## WMo (Cmmm, #65), biaxially strained by +3% in the (010) plane
GGA-PBE results
remark: without LO-TO splitting
maximum zone-center phonon frequency (no LO-TO splitting): 221 cm⁻¹